Calculated properties

r2SCAN+rVV10 gives an isolated slab with 5 metal-atom layers built from bulk P21/c Hf₀.₅Zr₀.₅O₂ in the (1̄11) orientation (Hf and Zr ordered on alternate planes, 1 peroxide-forming O added to each side of the 44 Å² slab cell) (remark: not checked against measurements) a change from the bulk in the spacing between cation layers 1 and 2 (counted from the face with the higher vacuum level) of 0.8 %, a change from the bulk in the spacing between cation layers 2 and 3 (counted from the face with the higher vacuum level) of 0.1 %, a change from the bulk in the spacing between cation layers 3 and 4 (counted from the face with the higher vacuum level) of 0.1 % and a change from the bulk in the spacing between cation layers 4 and 5 (counted from the face with the higher vacuum level) of 0.7 %.